We ran r2SCAN+rVV10 on the (100) surface of orthorhombic HfSnGe2O8 (Cmmm, #65) (d_slab = 9.7 Å) and found that its E_vac − E_CBM is 6.71 eV.

We ran DFT (PBEsol) on the Cu_Pd defect (site 3 of 4) in tetragonal Cr2MnPd9 (P4/mmm, #123) (sublattice concentration 1/36) and found that its N(E) within ~0.4 eV of EF is 1.162 states/eV per atom, its spin polarization near the Fermi level is 45.84 % and its maximum spin magnetic moment on a single atom is 3.890 μ_B.